Q: What does DFT-r2SCAN give for the phosphorus-oxygen pair (P_Si–O_i) in α-quartz SiO2 (charge +1, C1 symmetry, atom: the defect's O, with 1 O and 1 P as neighbours)?
A: The maximum eigenvalue of the atom's 3×3 on-site Hessian block (all other atoms frozen) is 41.5 eV/Å², the intermediate principal value of the onsite force-constant tensor Φ_ii (all other atoms clamped) is 25.2 eV/Å² and the on-site force constant along the softest direction (all other atoms fixed) is 5.97 eV/Å².